Calculated properties

ordered Si₀.₅Ge₀.₅ (#51) / HSE06 / calculated Eg (direct): 1.230 eV
Ta₄W₃ (#166) / optB88-vdW / electronic DOS in a window of about ±0.2 eV centered on the Fermi energy: 0.901 states/eV per atom
AuITe₂ (#51), -1.6% [010] uniaxial strain / PET-OMat-S (machine-learned potential) / strain energy: 1.919 meV atom⁻¹ / uniaxial tensile stress (negative in compression): -1.176 GPa
ZnAl2SnN4 (Pm) / HSE06@PBE / calculated VBM–CBM gap: 2.19 eV
AgCoCu₂ (#25), -0.8% [001] uniaxial strain / PBEsol (remark: doubtful) / average lateral strain: 0.260 %
Co₂FP (#166), under an applied pressure of 2 GPa / PBEsol / volumetric strain: -1.130 %
IrZn (#221) / r2SCAN / bulk modulus K: 224 GPa
Tl3ClBr2 (P-6m2), +3.38% shear strain between [0001] and [1-100] / PBEsol / calculated VBM–CBM gap: 1.64 eV
MoSe₂Te₂Ti (#6), under an applied pressure of 0.5 GPa / LDA / mean atomic volume: 22.4 Å³ per atom
ordered Cs₀.₅Li₀.₅NbO₃ (#123) / PBEsol (remark: doubtful) / hole effective mass (harmonic mean over directions): 0.938 m_e
N₃TaW₂ (#187) / PBE / calculated VBM–CBM gap: 0.00 eV
Al₂InN₃ (#8), +2% (010) biaxial strain / PBEsol / cell length a: 17.27 Å / cell length b: 3.192 Å / unit-cell parameter c: 5.383 Å / volumetric mass density: 4.719 g/cm³ / average nearest-neighbor distance: 1.943 Å / minimum first-shell distance around N: 1.861 Å